First-principles data

RPBE-D3(0) on r2SCAN+rVV10 geometries run on one F atom on a suspended h-BN monolayer with a V_B whose 3 rim atoms are O-substituted (remark: r2SCAN+rVV10 missed the one such barrier measured; bonds of the sheet break open; partly strain, at r2SCAN+rVV10's lattice constant) finished: through-sheet diffusion barrier measured from the landing position = 1.68 eV, saddle-point energy for passage through the sheet relative to the isolated atom = -0.20 eV, energy relative to ½ F₂ at the transition state for passing through = 0.77 eV, relative energy of the penetration transition state, pristine-sheet adatom reference = 1.59 eV